## diamond cubic Si (Fd-3m), Ba on Si's site, charge +1, 1 unpaired electron, Ba relaxed off the site, no free-carrier scattering
HSE06 (partly with r²SCAN force constants) + T-matrix and Boltzmann transport results
remark: the same calculation in r2SCAN missed its lab check on dopants that give free carriers; leaves out scattering by the defect's spin or reorientation; from a small supercell, whose images affect the defect strongly; rough, as an atom is too loosely held to be harmonic
threshold defect concentration (lowering the lattice thermal conductivity at 300 K by 10%): 7.3e+17 cm⁻³
threshold defect concentration (lowering the lattice thermal conductivity at 300 K by 50%): 1.8e+19 cm⁻³

## m-O2Zr, oxygen monovacancy (V_O), 4-fold coordinated O site, charge state 0, isotropic average
HSE06 (partly with r²SCAN force constants) + T-matrix and Boltzmann transport results
remark: the same calculation in r2SCAN missed its lab check; the host's anharmonic force constants fit less well than usual; a lower structure may have been missed; this charge state may not be the stable one
threshold defect concentration (lowering the lattice thermal conductivity at 300 K by 10%): 2.7e+20 cm⁻³

## zinc-blende BP (F-43m), interstitial N, charge -1, no free-carrier scattering
r²SCAN + T-matrix and Boltzmann transport results
remark: this method missed its lab check on dopants that give free carriers; may not be converged in the phonon mesh; rough, as an atom is too loosely held to be harmonic
threshold defect concentration (lowering the lattice thermal conductivity at 300 K by 10%): 7e+18 cm⁻³
threshold defect concentration (lowering the lattice thermal conductivity at 300 K by 50%): 1.2e+20 cm⁻³

## bixbyite In2O3, N-on-O substitution (N_O), -1 charge state, excluding phonon scattering by free carriers
HSE06 (partly with r²SCAN force constants) + T-matrix and Boltzmann transport results
remark: the same calculation in r2SCAN missed its lab check on dopants that give free carriers; the defect's scattering is probably a little low
threshold defect concentration (lowering the lattice thermal conductivity at 300 K by 10%): 7.7e+20 cm⁻³

## β-Ga2O3, S-on-O substitution (S_O), O site of threefold coordination with two octahedrally coordinated Ga neighbors, +2 charge state, S displaced off the site, without free-carrier scattering, orientation-averaged
r²SCAN + T-matrix and Boltzmann transport results
remark: this method missed its lab check on dopants that give free carriers; the defect's scattering is probably a little low
threshold defect concentration (lowering the lattice thermal conductivity at 300 K by 10%): 3.5e+19 cm⁻³
threshold defect concentration (lowering the lattice thermal conductivity at 300 K by 50%): 5.9e+20 cm⁻³

## zinc-blende Ge0.5Si0.5 (F-43m), Rh-on-Si substitution (Rh_Si), ordered approximant, zero net defect charge, unpaired electrons: 1
r²SCAN + T-matrix and Boltzmann transport results
remark: this method missed its lab check; leaves out scattering by the defect's spin or reorientation; rough, as its electronic state depends on the k-points; the real, disordered material conducts heat much less well
threshold defect concentration (lowering the lattice thermal conductivity at 300 K by 10%): 5.5e+17 cm⁻³
threshold defect concentration (lowering the lattice thermal conductivity at 300 K by 50%): 1.3e+19 cm⁻³

## ZnInGaO4 (R3m), P on O's site, ordered model, (3 Ga + 1 Zn)-coordinated O site, charge +1, P relaxed off the site, no free-carrier scattering, averaged over directions
PBEsol (partly with r²SCAN force constants) + T-matrix and Boltzmann transport results
remark: the same calculation in r2SCAN missed its lab check on dopants that give free carriers; the defect's scattering is probably a little low; the real, disordered material conducts heat much less well
threshold defect concentration (lowering the lattice thermal conductivity at 300 K by 50%): 4.8e+20 cm⁻³

## wurtzite AlN (P63mc), Ni-on-Al substitution (Ni_Al), orientation-averaged, defect charge -1, spin moment 2 μB, neglecting scattering by free electrons and holes
r²SCAN + T-matrix and Boltzmann transport results
remark: this method missed its lab check on dopants that give free carriers; the defect's scattering is probably a little low; leaves out scattering by the defect's spin or reorientation
threshold defect concentration (lowering the lattice thermal conductivity at 300 K by 10%): 2.8e+18 cm⁻³
threshold defect concentration (lowering the lattice thermal conductivity at 300 K by 50%): 5.2e+19 cm⁻³